{"formula": "amorphous 2:3:1 indium-gallium-zinc oxide", "case": "O atom (bonded to 1 In and 3 Ga; to 1 In and 2 Ga without the defect; 2.59 Å from the defect) at interstitial H (charge -1; as H on metal; nearest metals Ga at 1.9 Å, Ga at 2.0 Å, In at 2.0 Å, Zn at 2.6 Å and In at 3.3 Å)", "xc": "DFT (r2SCAN)", "remark": "not checked against measurements; a learned potential made the glass; usually not the lowest form at this charge; without the cell's charged background, about 0.2 eV higher per unit of positive charge; with the core hole its sign may differ", "initial-state O 1s core-level shift (CLS) from the mean O binding energy in the defect-free film [eV]": -0.10, "initial-state oxygen 1s core-electron binding energy minus that of the same atom without the defect [eV]": -0.04}
{"formula": "Ga-Zn-O in the amorphous phase (Ga:Zn at. ratio 5:1)", "case": "O atom (bonded to 3 Ga; 2.39 Å from the defect) at an O vacancy holding two H (charge 0; as two H on metals; the missing O was bonded to 2 Ga and 1 Zn; nearest metals Ga at 1.7 Å, Ga at 1.9 Å, Zn at 2.0 Å, Ga at 3.0 Å and Ga at 3.2 Å)", "xc": "DFT (r2SCAN)", "remark": "not checked against measurements; a learned potential made the glass; with the core hole its sign may differ", "initial-state O 1s core-level shift (CLS) from the mean O binding energy in the defect-free film [eV]": 0.19, "initial-state oxygen 1s core-electron binding energy minus that of the same atom without the defect [eV]": -0.47}
{"formula": "amorphous Ga₂O₃ (a-Ga₂O₃)", "case": "O atom (bonded to 3 Ga; 3.46 Å from the defect) (the higher in shift of 2 such) at an O vacancy (charge +2; the missing O was bonded to 3 Ga; nearest metals Ga at 1.6 Å, Ga at 2.0 Å, Ga at 2.1 Å, Ga at 3.6 Å and Ga at 3.6 Å)", "xc": "DFT (r2SCAN)", "remark": "not checked against measurements; a learned potential made the glass; includes a lasting rearrangement of the glass; without the cell's charged background, about 0.2 eV higher per unit of positive charge; with the core hole its sign may differ", "initial-state O 1s core-level shift (CLS) from the mean O binding energy in the defect-free film [eV]": 0.74, "initial-state oxygen 1s core-electron binding energy minus that of the same atom without the defect [eV]": -0.03}
{"formula": "low-density non-crystalline InGaZnO₄ (mass density 5.53 g/cm³)", "case": "O atom (bonded to 1 In and 2 Ga; 3.13 Å from the defect) at an O vacancy holding two H (charge 0; as two H on metals; the missing O was bonded to 3 In and 1 Ga; nearest metals Ga at 1.9 Å, In at 2.3 Å, In at 2.4 Å, In at 2.8 Å and Zn at 3.3 Å)", "xc": "DFT (r2SCAN)", "remark": "not checked against measurements; a learned potential made the glass; includes a lasting rearrangement of the glass; with the core hole its sign may differ", "initial-state O 1s core-level shift (CLS) from the mean O binding energy in the defect-free film [eV]": 0.33, "initial-state oxygen 1s core-electron binding energy minus that of the same atom without the defect [eV]": -0.04}
{"formula": "amorphous 3:1:1 indium-gallium-zinc oxide", "case": "O atom (bonded to 1 In, 1 Ga and 1 Zn; 3.53 Å from the defect) at interstitial H (charge +1; as a hydroxyl; nearest metals Ga at 2.4 Å, In at 2.6 Å, Ga at 2.6 Å, In at 2.9 Å and In at 2.9 Å)", "xc": "DFT (r2SCAN)", "remark": "not checked against measurements; a learned potential made the glass; without the cell's charged background, about 0.2 eV higher per unit of positive charge; with the core hole its sign may differ", "initial-state O 1s core-level shift (CLS) from the mean O binding energy in the defect-free film [eV]": -0.69, "initial-state oxygen 1s core-electron binding energy minus that of the same atom without the defect [eV]": 0.28}
{"formula": "In-Zn-O in the amorphous phase (In:Zn at. ratio 2:1)", "case": "O atom (bonded to 3 In; to 3 In and 1 Zn without the defect; 2.62 Å from the defect) at an O vacancy (charge 0; the missing O was bonded to 4 In; nearest metals In at 1.4 Å, In at 2.0 Å, In at 2.4 Å, In at 2.8 Å and Zn at 3.7 Å)", "xc": "DFT (r2SCAN)", "remark": "not checked against measurements; a learned potential made the glass; with the core hole its sign may differ", "initial-state O 1s core-level shift (CLS) from the mean O binding energy in the defect-free film [eV]": 0.34, "initial-state oxygen 1s core-electron binding energy minus that of the same atom without the defect [eV]": 0.34}
{"formula": "amorphous 2:1:3 indium-gallium-zinc oxide", "case": "O atom (bonded to 3 In and 1 Zn; 2.98 Å from the defect) at an O vacancy holding one H (charge -1; as H on metal; the missing O was bonded to 3 In and 1 Zn; nearest metals In at 2.0 Å, Zn at 2.4 Å, In at 2.4 Å, In at 2.5 Å and Zn at 2.9 Å)", "xc": "DFT (r2SCAN)", "remark": "not checked against measurements; a learned potential made the glass; metals trap two of the electrons, and in HSE06 such forms are almost never as stable as charge +1; includes a lasting rearrangement of the glass; without the cell's charged background, about 0.2 eV higher per unit of positive charge; with the core hole its sign may differ", "initial-state O 1s core-level shift (CLS) from the mean O binding energy in the defect-free film [eV]": 0.55, "initial-state oxygen 1s core-electron binding energy minus that of the same atom without the defect [eV]": 0.26}
{"formula": "amorphous In-Ga oxide (In:Ga = 2:1)", "case": "O atom (bonded to 2 In and 1 Ga; 3.63 Å from the defect) at an O vacancy holding two H (charge 0; as two H on metals; the missing O was bonded to 1 In and 2 Ga; nearest metals Ga at 1.9 Å, Ga at 2.0 Å, In at 2.5 Å, In at 3.1 Å and In at 3.3 Å)", "xc": "DFT (r2SCAN)", "remark": "not checked against measurements; a learned potential made the glass; with the core hole its sign may differ", "initial-state O 1s core-level shift (CLS) from the mean O binding energy in the defect-free film [eV]": 0.43, "initial-state oxygen 1s core-electron binding energy minus that of the same atom without the defect [eV]": 0.11}
{"formula": "amorphous 3:2:1 indium-gallium-zinc oxide", "case": "O atom (neighbours Ga at 1.97 Å (which has 4 O), Zn at 1.99 Å (4 O), In at 2.18 Å (5 O), In at 2.22 Å (6 O); 2.63 Å from the defect) at an O vacancy holding one H (charge +1; as H on metal; the missing O was bonded to 1 In, 1 Ga and 1 Zn; nearest metals Ga at 1.7 Å, In at 2.0 Å, Zn at 3.2 Å, Ga at 3.2 Å and In at 3.7 Å)", "xc": "DFT (r2SCAN)", "remark": "not checked against measurements; a learned potential made the glass; includes a lasting rearrangement of the glass; without the cell's charged background, about 0.2 eV higher per unit of positive charge; with the core hole its sign may differ", "initial-state O 1s core-level shift (CLS) from the mean O binding energy in the defect-free film [eV]": 0.59, "initial-state oxygen 1s core-electron binding energy minus that of the same atom without the defect [eV]": 0.56}
{"formula": "amorphous 4:1:1 indium-gallium-zinc oxide", "case": "O atom (bonded to 4 In; 3.43 Å from the defect) at an O vacancy with one H 3.2 Å away (charge -1; as H on metal; the missing O was bonded to 2 In, 1 Ga and 1 Zn; the metals nearest to the vacant site are Ga at 1.5 Å, In at 1.9 Å, In at 2.1 Å, Ga at 3.7 Å and In at 3.8 Å)", "xc": "DFT (r2SCAN)", "remark": "not checked against measurements; a learned potential made the glass; it may ionize in a larger cell; metals trap two of the electrons, and in HSE06 such forms are almost never as stable as charge +1; includes a lasting rearrangement of the glass; without the cell's charged background, about 0.2 eV higher per unit of positive charge; with the core hole its sign may differ", "initial-state O 1s core-level shift (CLS) from the mean O binding energy in the defect-free film [eV]": 0.18, "initial-state oxygen 1s core-electron binding energy minus that of the same atom without the defect [eV]": -0.15}
{"formula": "In-Ga-O in the amorphous phase (In:Ga at. ratio 1:2)", "case": "O atom (bonded to 3 Ga; 2.86 Å from the defect) at an O vacancy holding one H (charge -1; as H on metal; the missing O was bonded to 3 Ga; nearest metals Ga at 1.9 Å, Ga at 2.2 Å, Ga at 2.5 Å, Ga at 2.5 Å and Ga at 2.9 Å)", "xc": "DFT (r2SCAN)", "remark": "not checked against measurements; a learned potential made the glass; metals trap two of the electrons, and in HSE06 such forms are almost never as stable as charge +1; includes a lasting rearrangement of the glass; without the cell's charged background, about 0.2 eV higher per unit of positive charge; with the core hole its sign may differ", "initial-state O 1s core-level shift (CLS) from the mean O binding energy in the defect-free film [eV]": 0.03, "initial-state oxygen 1s core-electron binding energy minus that of the same atom without the defect [eV]": -0.16}
{"formula": "In-Zn-O in the amorphous phase (In:Zn at. ratio 1:5)", "case": "O atom (bonded to 4 Zn; 3.26 Å from the defect) at an O vacancy (charge 0; the missing O was bonded to 1 In and 3 Zn; nearest metals Zn at 1.3 Å, Zn at 1.5 Å, Zn at 2.1 Å, In at 2.6 Å and In at 3.4 Å)", "xc": "DFT (r2SCAN)", "remark": "not checked against measurements; a learned potential made the glass; includes a lasting rearrangement of the glass; with the core hole its sign may differ", "initial-state O 1s core-level shift (CLS) from the mean O binding energy in the defect-free film [eV]": 0.35, "initial-state oxygen 1s core-electron binding energy minus that of the same atom without the defect [eV]": 0.18}
{"formula": "amorphous In-Ga-Zn oxide (In:Ga:Zn = 1:1:4)", "case": "O atom (bonded to 1 Ga and 2 Zn; to 1 Ga and 3 Zn without the defect; 3.36 Å from the defect) at an O vacancy holding one H (charge -1; as H on metal; the missing O was bonded to 1 In and 3 Zn; nearest metals Zn at 1.7 Å, Zn at 1.9 Å, Zn at 2.0 Å, In at 2.4 Å and Zn at 3.6 Å)", "xc": "DFT (r2SCAN)", "remark": "not checked against measurements; a learned potential made the glass; it may ionize in a larger cell; metals trap two of the electrons, and in HSE06 such forms are almost never as stable as charge +1; includes a lasting rearrangement of the glass; without the cell's charged background, about 0.2 eV higher per unit of positive charge; with the core hole its sign may differ", "initial-state O 1s core-level shift (CLS) from the mean O binding energy in the defect-free film [eV]": -0.53, "initial-state oxygen 1s core-electron binding energy minus that of the same atom without the defect [eV]": -0.85}
{"formula": "amorphous In-Ga-Zn oxide (In:Ga:Zn = 1:2:1)", "case": "O atom (bonded to 1 In and 2 Ga; 3.68 Å from the defect) at an O vacancy with one H 2.4 Å away (charge -1; as H on metal; the missing O was bonded to 3 Ga; the metals nearest to the vacant site are Ga at 1.4 Å, Zn at 2.0 Å, Ga at 2.3 Å, Zn at 3.0 Å and Ga at 3.2 Å)", "xc": "DFT (r2SCAN)", "remark": "not checked against measurements; a learned potential made the glass; metals trap two of the electrons, and in HSE06 such forms are almost never as stable as charge +1; without the cell's charged background, about 0.2 eV higher per unit of positive charge; with the core hole its sign may differ", "initial-state O 1s core-level shift (CLS) from the mean O binding energy in the defect-free film [eV]": 0.18, "initial-state oxygen 1s core-electron binding energy minus that of the same atom without the defect [eV]": -0.06}
{"formula": "amorphous In-Ga oxide (In:Ga = 1:5)", "case": "O atom (bonded to 3 Ga; 2.93 Å from the defect) at an O vacancy holding one H (charge +1; as H on metal; the missing O was bonded to 3 Ga; nearest metals Ga at 1.9 Å, Ga at 2.2 Å, Ga at 2.5 Å, Ga at 3.4 Å and Ga at 3.4 Å)", "xc": "DFT (r2SCAN)", "remark": "not checked against measurements; a learned potential made the glass; includes a lasting rearrangement of the glass; without the cell's charged background, about 0.2 eV higher per unit of positive charge; with the core hole its sign may differ", "initial-state O 1s core-level shift (CLS) from the mean O binding energy in the defect-free film [eV]": -0.67, "initial-state oxygen 1s core-electron binding energy minus that of the same atom without the defect [eV]": 0.08}
{"formula": "amorphous In-Ga oxide (In:Ga = 3:1)", "case": "O atom (neighbours Ga at 1.89 Å (which has 4 O), Ga at 1.93 Å (4 O), In at 2.30 Å (6 O), In at 2.32 Å (5 O)), defect-free, quenched sample 6", "xc": "DFT (r2SCAN)", "remark": "not checked against measurements; a learned potential made the glass", "initial-state O 1s core-level shift (CLS) from the mean O binding energy in the defect-free film [eV]": 0.80}
{"formula": "amorphous In2O3", "case": "O atom (bonded to 3 In; 1.67 Å from the defect) at interstitial H (charge -1; as a hydroxyl; nearest metals In at 2.5 Å, In at 2.6 Å, In at 2.8 Å, In at 2.8 Å and In at 3.0 Å)", "xc": "DFT (r2SCAN)", "remark": "not checked against measurements; a learned potential made the glass; it may ionize in a larger cell; metals trap two of the electrons, and in HSE06 such forms are almost never as stable as charge +1; includes a lasting rearrangement of the glass; without the cell's charged background, about 0.2 eV higher per unit of positive charge; with the core hole its sign may differ", "initial-state O 1s core-level shift (CLS) from the mean O binding energy in the defect-free film [eV]": 0.14, "initial-state oxygen 1s core-electron binding energy minus that of the same atom without the defect [eV]": 0.33}
{"formula": "amorphous 2:1:1 indium-gallium-zinc oxide", "case": "O atom (of a hydroxyl; neighbours Ga at 1.88 Å (which has 4 O), Ga at 1.92 Å (5 O); H at 0.981 Å; 0.98 Å from the defect) at interstitial H (charge +1; as a hydroxyl; nearest metals Ga at 2.4 Å, Ga at 2.6 Å, Ga at 2.8 Å, In at 3.1 Å and Zn at 3.1 Å)", "xc": "DFT (r2SCAN)", "remark": "not checked against measurements; a learned potential made the glass; without the cell's charged background, about 0.2 eV higher per unit of positive charge; with the core hole its sign may differ", "initial-state O 1s core-level shift (CLS) from the mean O binding energy in the defect-free film [eV]": 1.14, "initial-state oxygen 1s core-electron binding energy minus that of the same atom without the defect [eV]": 0.70}
{"formula": "amorphous In-Ga-Zn oxide (In:Ga:Zn = 1:3:6)", "case": "O atom (bonded to 2 Ga and 1 Zn; 2.97 Å from the defect) at an O vacancy (charge 0; the missing O was bonded to 1 Ga and 3 Zn; nearest metals Ga at 1.6 Å, Zn at 1.6 Å, Zn at 2.1 Å, Zn at 2.4 Å and Ga at 3.4 Å)", "xc": "DFT (r2SCAN)", "remark": "not checked against measurements; a learned potential made the glass; with the core hole its sign may differ", "initial-state O 1s core-level shift (CLS) from the mean O binding energy in the defect-free film [eV]": 0.25, "initial-state oxygen 1s core-electron binding energy minus that of the same atom without the defect [eV]": 0.01}
{"formula": "amorphous 1:3:2 indium-gallium-zinc oxide", "case": "O atom (bonded to 1 In, 1 Ga and 1 Zn; 3.77 Å from the defect) at interstitial H (charge -1; as H on metal; nearest metals Ga at 1.6 Å, Zn at 2.3 Å, Zn at 2.4 Å, Ga at 2.7 Å and Zn at 3.1 Å)", "xc": "DFT (r2SCAN)", "remark": "not checked against measurements; a learned potential made the glass; usually not the lowest form at this charge; without the cell's charged background, about 0.2 eV higher per unit of positive charge; with the core hole its sign may differ", "initial-state O 1s core-level shift (CLS) from the mean O binding energy in the defect-free film [eV]": -0.22, "initial-state oxygen 1s core-electron binding energy minus that of the same atom without the defect [eV]": -0.14}
{"formula": "amorphous Ga-Zn oxide (Ga:Zn = 1:1)", "case": "O atom (bonded to 2 Ga and 1 Zn; 3.89 Å from the defect) at interstitial H (charge +1; as a hydroxyl; nearest metals Zn at 2.3 Å, Ga at 2.3 Å, Zn at 2.4 Å, Ga at 2.6 Å and Ga at 2.6 Å)", "xc": "DFT (r2SCAN)", "remark": "not checked against measurements; a learned potential made the glass; without the cell's charged background, about 0.2 eV higher per unit of positive charge; with the core hole its sign may differ", "initial-state O 1s core-level shift (CLS) from the mean O binding energy in the defect-free film [eV]": -0.32, "initial-state oxygen 1s core-electron binding energy minus that of the same atom without the defect [eV]": 0.05}
{"formula": "amorphous 3:1:2 indium-gallium-zinc oxide", "case": "O atom (neighbours Ga at 1.98 Å (which has 4 O), Zn at 2.11 Å (4 O), In at 2.12 Å (5 O), Ga at 2.22 Å (5 O); 2.39 Å from the defect) at an O vacancy (charge 0; the missing O was bonded to 3 In and 1 Ga; nearest metals In at 1.5 Å, Ga at 1.8 Å, In at 2.3 Å, In at 2.4 Å and Zn at 3.0 Å)", "xc": "DFT (r2SCAN)", "remark": "not checked against measurements; a learned potential made the glass; it may ionize in a larger cell; with the core hole its sign may differ", "initial-state O 1s core-level shift (CLS) from the mean O binding energy in the defect-free film [eV]": 0.35, "initial-state oxygen 1s core-electron binding energy minus that of the same atom without the defect [eV]": 0.46}
{"formula": "amorphous 10:1:1 indium-gallium-zinc oxide", "case": "O atom (bonded to 4 In; 2.77 Å from the defect) at an O vacancy holding two H (charge 0; as two H on metals; the missing O was bonded to 2 In and 1 Ga; nearest metals In at 1.8 Å, In at 2.1 Å, Ga at 2.9 Å, In at 3.2 Å and In at 3.5 Å)", "xc": "DFT (r2SCAN)", "remark": "not checked against measurements; a learned potential made the glass; with the core hole its sign may differ", "initial-state O 1s core-level shift (CLS) from the mean O binding energy in the defect-free film [eV]": 0.30, "initial-state oxygen 1s core-electron binding energy minus that of the same atom without the defect [eV]": 0.03}
{"formula": "amorphous 2:1:2 indium-gallium-zinc oxide", "case": "O atom (bonded to 2 In, 1 Ga and 1 Zn; 2.79 Å from the defect) at an O vacancy holding two H (charge +2; as one H on metal and a hydroxyl; the missing O was bonded to 2 In and 1 Zn; nearest metals In at 1.8 Å, Zn at 2.5 Å, Zn at 2.7 Å, In at 2.8 Å and Zn at 3.2 Å)", "xc": "DFT (r2SCAN)", "remark": "not checked against measurements; a learned potential made the glass; the structure isn't a minimum in HSE06; includes a lasting rearrangement of the glass; without the cell's charged background, about 0.2 eV higher per unit of positive charge; with the core hole its sign may differ", "initial-state O 1s core-level shift (CLS) from the mean O binding energy in the defect-free film [eV]": 0.42, "initial-state oxygen 1s core-electron binding energy minus that of the same atom without the defect [eV]": 0.09}